r2SCAN predicts that triclinic Ta2O2N (P1) has a volume of 11.5 Å³ per atom.